crystal  symmetry  system  functional  result
SrMgPd2Ga intermetallic  I-4m2, No. 119  -  r²SCAN  D_calc 6.279 g/cm³; mean distance to the closest neighbouring atom 2.747 Å
LuO3 (lutetium oxide)  Cmcm, No. 63  (001) biaxial strain, ε = +2%  AM05  density of electronic states g(E) within roughly 0.2 eV on either side of the Fermi level 1.133 states/eV per atom